First-principles data

1. Sc2Ge2O7 in P21/c: r2SCAN meta-GGA r2SCAN work of adhesion to Ag(001) 0.28 J m-2, r²SCAN-calculated excess energy per unit area of the interface with Ag(001) 1.74 J m-2, r2SCAN wetting ratio with Ag(001) 0.14
2. film of Pt(110) (Fm$\bar{3}$m) on LaRhO$_{3}$(001) (Pnma), coincidence cell 3: r2SCAN+rVV10 with HSE06 band edges (remark: this method failed a lab check: a barrier's change between two metals on one substrate) electron injection barrier 1.17 eV, hole injection barrier 0.972 eV
3. Cu(001) on NbC(001) (rock salt structure): r2SCAN+rVV10 W$_{sep}$ 2.36 J m-2, work of adhesion (limited to the metal's work of cohesion) 2.36 J m-2, angle of contact 80.3 degrees, separation between the metal and substrate slabs 2.10 angstrom
4. GdAlO$_{3}$(100) (Pnma)/Hf$_{2}$N$_{2}$S(01$\bar{1}$1) (P$\bar{3}$m1) stack, coincidence cell 2: r2SCAN+rVV10 W$_{sep}$ 1.35 J m-2, minimum atom–atom distance between film and substrate 2.16 angstrom, interface dipole Δ -0.759 eV
5. I4/mmm Ca4P2O(101) on Pnma YCuS2(100), fit 3: r2SCAN+rVV10 with HSE06 band edges valence band offset E$_{v}$(Ca$_{4}$P$_{2}$O) − E$_{v}$(YCuS$_{2}$) 1.39 eV, conduction band offset E$_{c}$(Ca$_{4}$P$_{2}$O) − E$_{c}$(YCuS$_{2}$) 0.770 eV
6. InP$_{0.875}$Sb$_{0.125}$/GaAs$_{0.3125}$Sb$_{0.6875}$ (substrate: GaSb(001)): HSE06 + SOC conduction band offset E$_{c}$(GaAs$_{0.3125}$Sb$_{0.6875}$) − E$_{c}$(InP$_{0.875}$Sb$_{0.125}$) 0.143 eV, valence band offset E$_{v}$(InP$_{0.875}$Sb$_{0.125}$) − E$_{v}$(GaAs$_{0.3125}$Sb$_{0.6875}$) -0.539 eV, theoretical band gap of InP$_{0.875}$Sb$_{0.125}$ 0.696 eV, theoretical band gap of GaAs$_{0.3125}$Sb$_{0.6875}$ 0.300 eV
7. TiMo7 in P4/mmm: r2SCAN meta-GGA magnetic moment 0.0 μB/atom
8. Au(110) (Fm$\bar{3}$m)/PbTiO$_{3}$(100) (P4mm) stack: r2SCAN+rVV10 minimum atom–atom distance between film and substrate 2.32 angstrom, interface dipole Δ 1.53 eV
9. Ca$_{3}$V$_{2}$O$_{8}$(100) (C2/m)/LiC(011) (Immm) heterojunction: r2SCAN+rVV10 with HSE06 band edges valence band offset E$_{v}$(Ca$_{3}$V$_{2}$O$_{8}$) − E$_{v}$(LiC) -1.30 eV, conduction band offset E$_{c}$(Ca$_{3}$V$_{2}$O$_{8}$) − E$_{c}$(LiC) -0.942 eV
10. RbNdS$_{2}$(0001) (R$\bar{3}$m)/WSe$_{2}$(0001) (P6$_{3}$/mmc) heterojunction: r2SCAN+rVV10 with HSE06 band edges (remark: 4f levels left out) valence band offset E$_{v}$(RbNdS$_{2}$) − E$_{v}$(WSe$_{2}$) 0.767 eV, conduction band offset E$_{c}$(RbNdS$_{2}$) − E$_{c}$(WSe$_{2}$) 2.43 eV
11. Pm-3m PdCu3(110) on R-3c LaAlO3(11-20): r2SCAN+rVV10 with HSE06 band edges (remark: this method failed a lab check: a barrier's change between two metals on one substrate) electron injection barrier 1.95 eV, hole injection barrier 3.29 eV
12. tetragonal Fe$_{5}$SiB$_{2}$ in I4/mcm: r2SCAN meta-GGA K$_{0}$ 205 GPa
13. Pm-3m CsBr(100) on P63/mmc InGaO3(11-20): r2SCAN+rVV10 with HSE06 band edges valence band offset E$_{v}$(CsBr) − E$_{v}$(InGaO$_{3}$) -0.596 eV, conduction band offset E$_{c}$(CsBr) − E$_{c}$(InGaO$_{3}$) 1.67 eV
14. C2/m Al2O3(100) on Pmc21 AlInN2(100) [wurtzite (11-20)]: r2SCAN+rVV10 W$_{sep}$ 0.899 J m-2, minimum atom–atom distance between film and substrate 1.97 angstrom, interface dipole Δ -0.982 eV
15. PtCoO$_{2}$(01$\bar{1}$2) (R$\bar{3}$m)/MoO$_{3}$(100) (Pnma) stack: r2SCAN+rVV10 (remark: this method failed a lab check: work of separation) W$_{sep}$ 0.724 J m-2
16. BiSc0.75Al0.25O3/CaSnO3 on BiSc0.75Al0.25O3(001): a dielectric-dependent hybrid + SOC (remark: this method failed a lab check: barrier for electrons) conduction band offset E$_{c}$(CaSnO3) − E$_{c}$(BiSc0.75Al0.25O3) -0.0779 eV